Computed values

Crystal; Symmetry; System; Method; Result
InAg2Zr; F-43m; -; r2SCAN; electrical resistivity at 300 K 35.0 μΩ-cm
Cs3OI; Pm-3m; -; r2SCAN; volume 40.5 Å³ per atom
ordered Hg0.2Zn0.8Te; I-4m2; +1.2% shear strain between [100] and [001]; HSE06; "mean NN distance 2.678 Å; shortest Te–neighbor distance in the first coordination shell 2.658 Å; longest Te bond length in the first coordination shell 2.816 Å"
Ga2Na2SSe3; R3m; -; r2SCAN+D3(BJ); calculated energy band gap 0.00 eV
magnesium hexafluorostannate; Fm-3m; -; PET-MAD-S 1.6 (machine-learned potential); volume 15.3 Å³ per atom
K3TeO4Cl; P-43m; -; PBEsol; "Poisson's ratio (Voigt–Reuss–Hill average) 0.285; isotropic aggregate VP 3.766 km s⁻¹; polycrystalline transverse sound velocity 2.064 km s⁻¹; Debye temperature derived from elastic moduli 242.0 K"
La4Ba3Se9; R3; -; r2SCAN+D3(BJ)-ATM; "mean electronic dielectric constant ε∞ 5.306; zero-frequency electronic refractive index (directional average) 2.304; birefringence n∥ − n⊥ relative to the optic axis 0.084"
HgBeGe2As4; I-42m; -; PET-MAD-S 1.6 (machine-learned potential); B0 66 GPa